Calculated properties

At the PBE+D3(BJ) level, WSTe (space group P-6m2) shows a lattice constant a of 3.312 Å, a lattice constant c of 12.97 Å, a density of 9.259 g/cm³ and a mean distance to the nearest neighbour of 2.572 Å.
At the GGA-PBE level, ordered Sc0.25Al0.75N (space group Cm) (Cm ordering, 42% unlike pairs) shows a lattice constant a of 11.66 Å, a lattice constant b of 3.227 Å, a lattice constant c of 5.631 Å, a density of 3.258 g/cm³ and a mean distance to the nearest neighbour of 1.925 Å.
At the GGA-PBE level, SnSiGe2 (space group P3m1) shows a lattice constant a of 4.174 Å, a lattice constant c of 13.73 Å, a density of 4.681 g/cm³ and a mean distance to the nearest neighbour of 2.510 Å.
At the GGA-PBEsol level, ordered Ta0.5Nb0.5Ru3 (space group P4/mmm) shows a lattice constant a of 3.859 Å, a lattice constant c of 7.678 Å, a density of 12.78 g/cm³, a mean distance to the nearest neighbour of 2.722 Å, a shortest distance from Ru to its first shell of neighbours of 2.722 Å and a longest distance from Ru to its first shell of neighbours of 2.729 Å.
In experiments on MgSiN2 (Pna21), the density is 3.12 g/cm³ (X-ray density, X-ray powder diffraction). According to GGA-PBE, chalcopyrite MgSiN2 (space group I-42d) has a lattice constant a of 4.623 Å, a lattice constant c of 8.078 Å, a density of 3.093 g/cm³, a mean distance to the nearest neighbour of 1.849 Å, a shortest distance from Si to its first shell of neighbours of 1.763 Å and a longest distance from Si to its first shell of neighbours of 1.763 Å.
According to DFT-LDA, MgZnF4 (space group Cmmm) (-1.6% uniaxial strain along [010]) has a lattice constant a of 6.471 Å, a lattice constant b of 6.402 Å, a lattice constant c of 3.071 Å, a density of 4.326 g/cm³, a mean distance to the nearest neighbour of 1.954 Å and a shortest distance from Mg to its first shell of neighbours of 1.926 Å.
According to DFT-LDA, LiMoPO5 (space group Pnma) ((100) biaxial strain, ε = +1%) has a lattice constant a of 7.262 Å, a lattice constant b of 6.571 Å, a lattice constant c of 7.330 Å, a density of 4.061 g/cm³, a mean distance to the nearest neighbour of 1.685 Å and a shortest distance from Mo to its first shell of neighbours of 1.882 Å.
At the r²SCAN level, Li3Fe3PdO8 (space group R-3m) ((0001) biaxial strain, ε = +1.6%) shows a lattice constant a of 6.022 Å, a lattice constant c of 14.34 Å, a density of 4.677 g/cm³, a mean distance to the nearest neighbour of 2.055 Å, a shortest distance from Li to its first shell of neighbours of 2.168 Å and a longest distance from Li to its first shell of neighbours of 2.171 Å.
According to GGA-PBEsol, ordered Hf0.5Ti0.5VN2 (space group P2/m) has a lattice constant a of 5.128 Å, a lattice constant b of 3.005 Å, a lattice constant c of 5.198 Å, a density of 8.464 g/cm³, a mean distance to the nearest neighbour of 2.088 Å and a β of the conventional cell of 109.8 °.
According to DFT-LDA, ThCr2Si2-type LaPd2As2 has a lattice constant a of 4.246 Å, a lattice constant c of 10.29 Å, a density of 8.981 g/cm³, a mean distance to the nearest neighbour of 2.648 Å, a shortest distance from La to its first shell of neighbours of 3.251 Å and a longest distance from La to its first shell of neighbours of 3.335 Å.
According to GGA-PBE, ordered Sn0.2Si0.8C (space group I-4m2) has a lattice constant a of 3.188 Å, a lattice constant c of 22.70 Å, a density of 4.192 g/cm³, a mean distance to the nearest neighbour of 1.934 Å, a shortest distance from C to its first shell of neighbours of 1.899 Å and a longest distance from C to its first shell of neighbours of 2.135 Å.
According to GGA-PBE, RuNiC (space group Fdd2) has a lattice constant a of 9.126 Å, a lattice constant b of 9.267 Å and a lattice constant c of 6.067 Å.